DFT results

Calculations on GaN:La (8.33 cat%), layered hexagonal structure with the layers fixed flat (epitaxially strained to the (0001) plane of the wurtzite phase at +2% biaxial strain, single Ga$_{44}$La$_4$N$_{48}$ SQS) with HSE06 on r2SCAN+rVV10 geometries (remark: this method missed its lab check) yield a calculated E$_{gap}$ (counting any defect levels) of 2.68 eV. With rev-vdW-DF2//r2SCAN+rVV10, we obtain for the reaction N-H* + Hf(NO3)4 → N-Hf(NO3)3* + HNO3 on AlN(0001) fully covered by NH$_2$ and NH$_3$ in a 3:1 ratio, one per top Al site (supercell area of 1.00 nm²) (remark: r2SCAN+rVV10 missed its lab check on barriers; a higher saddle may lie on the way; the adsorbed molecule has a nearly broken bond; the polar slab has an unscreened field) an activation barrier relative to the adsorbed state of 1.72 eV. Calculations on OH adsorbed on bare wurtzite ZnO(10-10) (coverage 0.75 per nm², intact) with r2SCAN+rVV10 (remark: not checked against measurements; a self-trapped state could be lower; the gap nearly closes, so it's sensitive to the cell and method) yield a ΔE$_{ads}$ (negative means binding) of -1.90 eV. Calculations on atomic oxygen adsorbed on ruthenium (0001) with C$_2$H$_5$ preadsorbed at 2.9 per nm² (A = 1.02 nm²) with optB88-vdW//rev-vdW-DF2 (remark: the same calculation in rev-vdW-DF2 missed its lab check on clean surfaces; the search may have missed a lower arrangement of the layer) yield a reaction energy of formation from gaseous H$_2$O and gaseous H$_2$ of -0.67 eV and a ΔΔE_ads vs. clean surface (positive = weaker binding) of 0.02 eV. Calculations on O-vacancy defect near the interface of an amorphous SiO$_2$ film on amorphous InGaZnO$_4$ (model #2) (1.8 Å into the amorphous SiO2 from interface 1, total charge 0, reaction: Si-Si + H2 → Si-H + H-Si) with HISS (remark: one path at one site in one model; may include a change elsewhere in the stack; not checked against measurements) yield a forward barrier height of 1.71 eV, an E$_a$,rev of 3.82 eV and an energy change of the reaction (products minus reactants) of -2.11 eV. With ωB97M-V/C-PCM//B3LYP-D4, we obtain for the aqueous cleavage of the Si-O bond of Si(CH3)(OH)2-OSiH3 (a cluster model of a low-k organosilicate) by water (helped by NH4⁺) (3 further explicit waters, etchant at 1 mol/L, an alternative to the lowest path found, associative path) (remark: this method missed its lab check) an activation free energy at 25 °C (largest rise from the reactants or any earlier minimum) of 132.2 kJ mol⁻¹. Calculations on an In atom (bonded to 5 O; 3.34 Å from the defect) at an O vacancy holding one H (charge -1; as H on metal; the missing O was bonded to 1 Ga and 2 Zn; nearest metals Zn at 1.6 Å, Zn at 1.9 Å, Ga at 2.0 Å, Zn at 2.9 Å and Ga at 3.3 Å) in amorphous In-Ga-Zn-O (In:Ga:Zn = 1:1:2) with HSE06 on r2SCAN geometries (remark: such values missed their lab check, which had only other elements; a learned potential made the glass; it may ionize in a larger cell; metals trap two of the electrons, and in HSE06 such forms are almost never as stable as charge +1) yield an indium-115 quadrupolar coupling C_Q of -321 MHz. With DFT-r2SCAN, we obtain for an O atom (bonded to 4 Ga; 2.41 Å from the defect) at interstitial H (charge +1; as a hydroxyl; nearest metals Ga at 2.3 Å, Ga at 2.4 Å, Ga at 2.5 Å, Ga at 2.7 Å and Ga at 3.1 Å) in non-crystalline Ga$_2$O$_3$ (remark: such values missed their lab check; a learned potential made the glass; the sign means little, as η is near 1) a ¹⁷O quadrupolar coupling constant C_Q of -1.92 MHz and a η$_Q$ of 0.99.